ZnF2 (space group Fm-3m) by SevenNet-0 (machine-learned potential) => energy relative to the rutile structure 123.2 meV/atom
rutile molybdenum dioxide (space group P42/mnm), relaxed from P21/c by PET-OMat-S (machine-learned potential) => energy relative to the rutile structure -0.420 meV/atom
fluorite-type germanium dioxide by DFT (PBE) => energy relative to the rutile structure 662.3 meV/atom
RuO2 (space group Pa-3) by GFN1-xTB (tight binding) => energy relative to the rutile structure 88.56 meV/atom